| formula | case | theory | remark | result |
|---|---|---|---|---|
| hydroxylated (0001) slab of wurtzite ZnO (bridging OH: 5.6 nm⁻²) | Zn atom (in C2H5O3Zn; bonded to C, and to 2 O of the surface) of the adsorbed product of the step O-ZnEt* + O3 → O-Zn(CH2CH2-OOOH)* (earlier: ZnEt2 binds at O-H and loses Et as C2H6), coverage 0.92 × 10¹⁴ cm⁻² | r²SCAN on r²SCAN+rVV10 geometries | the slab has an unscreened polarization field; the product may have lower forms | Bader charge of Zn (ground state) 1.03 e; Bader charge of Zn (with the core hole, counting its charge) 1.58 e; adsorbate's gain of Bader electrons with the core hole (which overstates the charge transfer) 0.26 |
| In-Ga-Zn oxide (amorphous, 2:3:1 metal atomic ratio) | In atom (with a share of the trapped electrons; neighbours O at 2.12, 2.17, 2.33, 2.38 and 2.53 Å; nearest metal Zn at 2.70 Å; 2.52 Å from the defect) at interstitial H (charge -1; as a hydroxyl; nearest metals Ga at 2.3 Å, Ga at 2.4 Å, Ga at 2.5 Å, In at 2.5 Å and In at 2.8 Å) | HSE06 ΔSCF on r²SCAN geometries | not checked against measurements; a learned potential made the glass; it may ionize in a larger cell; metals trap two of the electrons, and in HSE06 such forms are almost never as stable as charge +1; without the cell's charged background, about 0.2 eV higher per unit of positive charge | core-level In 3d binding-energy shift (relative to its element's mean in the defect-free film) -1.33 eV |
| adsorbate-free Rh(111) | O atom (bonded to C) of intact adsorbed CO, coverage 1.01 × 10¹⁴ cm⁻² | r²SCAN+rVV10 | - | bond length O-C 1.18 Å; height above the adsorbate-free surface's top heavy atom 2.6 Å |
| gaseous cyclopentadiene (CpH) | C atom (bonded to H and 2 C; C-C 1.35 to 1.46 Å; one of 2 alike), isolated molecule | HSE06 ΔSCF on r²SCAN+rVV10 geometries | - | core-level C 1s binding energy (from the vacuum level, calibrated to one measured line) 290.38 eV; core-level C 1s binding-energy shift (relative to C bonded to 4 H in gaseous CH4) -0.46 eV |